Simulation summary

Compound & Space group & Case & Method & Result \\
\hline
DyGaPd$_2$(101) surface & Pnma & top layer Dy, then Dy and Pd$_2$Ga & r2SCAN meta-GGA & outward shift δz of outer Dy atoms with respect to mid-slab -0.23 Å \\
SrHg3 & P63/mmc & (10-11) surface, ending in 2 Hg over Sr & r2SCAN meta-GGA & outward shift δz of outer Hg atoms with respect to mid-slab -0.05 Å \\
InSiS3 & P-31m & (0001) surface, ending in 3 S over Si & r2SCAN+rVV10 & outward shift δz of outer S atoms with respect to mid-slab 0.00 Å \\
Sc5SeS5 & C2/m & (010) surface, ending in Sc5SeS5 over Sc5SeS5 & r2SCAN meta-GGA & outward shift δz of outer Se atoms with respect to mid-slab 0.28 Å \\
Ag$_5$CaY$_4$(001) surface & P4/mmm & top layer a half layer of Ca, then Ag & r2SCAN meta-GGA & outward shift δz of outer Ca atoms with respect to mid-slab -0.29 Å \\
CuIn2PSe2 & I-4m2 & (001) surface, ending in half a plane of Cu over Se & r2SCAN+rVV10 & outward shift δz of outer Cu atoms with respect to mid-slab -1.18 Å \\
CaAs2 & P21/m & (10-2) surface, ending in As over Ca, As and As & r2SCAN meta-GGA & outward shift δz of outer As atoms with respect to mid-slab 0.13 Å \\
AlPdYb(001) surface & Pnma & top layer Yb, then Pd & r2SCAN meta-GGA & outward shift δz of outer Yb atoms with respect to mid-slab 0.03 Å \\